Calculated properties

gas-phase dissociative ionization e⁻ + InBr3(PMe3) → InBr2(PMe3) + Br⁺ + 2 e⁻
functional: PBE0-D3(BJ)//ωB97X-D3(BJ)
remark: not checked against measurements
thermochemical threshold energy at 0 K: 15.24 eV

gas-phase dissociative electron attachment e⁻ + GaH(OiPr) → GaH + OiPr⁻
functional: r2SCAN-D4//ωB97X-D3(BJ)
remark: not checked against measurements
thermochemical threshold energy at 0 K: 0.82 eV

gas-phase dissociative electron attachment e⁻ + PH(OMe) → PH⁻ + OCH3
functional: B2GP-PLYP-D3(BJ)//ωB97X-D3(BJ)
remark: not checked against measurements
thermochemical threshold energy at 0 K: 2.42 eV

the gas-phase dissociative ionization e⁻ + SrH → Sr + H⁺ + 2 e⁻
functional: r2SCAN-D4//ωB97X-D3(BJ)
remark: not checked against measurements
thermochemical threshold energy at 0 K: 15.62 eV

electron-impact fragmentation of NbF2 gas into the cation NbF⁺ and the atomic anion F⁻
functional: ωB97M-V//ωB97X-D3(BJ)
remark: not checked against measurements
thermochemical threshold energy at 0 K: 10.45 eV

the gas-phase dissociative ionization e⁻ + CoHF2 → CoHF⁺ + F + 2 e⁻
functional: r2SCAN-D4//ωB97X-D3(BJ)
remark: not checked against measurements
thermochemical threshold energy at 0 K: 14.36 eV

gas-phase dissociative ionization e⁻ + SnMeBr → SnMe⁺ + Br + 2 e⁻
functional: ωB97M-V//ωB97X-D3(BJ)
remark: not checked against measurements
thermochemical threshold energy at 0 K: 10.09 eV

dissociative electron ionisation of an isolated GeH molecule (products: Ge, H⁺, 2 e⁻)
functional: r2SCAN-D4//ωB97X-D3(BJ)
remark: not checked against measurements; an atom's spin-orbit lowering may be too small
thermochemical threshold energy at 0 K: 16.41 eV

electron-impact fragmentation of RuHCl2 gas into the cation RuCl2⁺ and the atomic anion H⁻
functional: ωB97M-V//ωB97X-D3(BJ)
remark: not checked against measurements
thermochemical threshold energy at 0 K: 11.26 eV

reaction MnBr(CO)(g) + e⁻ → MnBr⁻(g) + CO(g)
functional: PBE0-D3(BJ)//ωB97X-D3(BJ)
remark: not checked against measurements
thermochemical threshold energy at 0 K: -0.54 eV

gas-phase dissociative electron attachment e⁻ + c-C4HF7 → C4HF6⁻ (SMILES F[C]1C(F)C(F)(F)C1(F)F) + F, parent molecule: heptafluorocyclobutane
functional: B2GP-PLYP-D3(BJ)//ωB97X-D3(BJ)
remark: not checked against measurements
thermochemical threshold energy at 0 K: 2.14 eV

gas-phase dissociative electron attachment e⁻ + IrCp(CO)(OH2) → Ir(CO)(OH2) + Cp⁻
functional: B2GP-PLYP-D3(BJ)//ωB97X-D3(BJ)
remark: not checked against measurements
thermochemical threshold energy at 0 K: 1.20 eV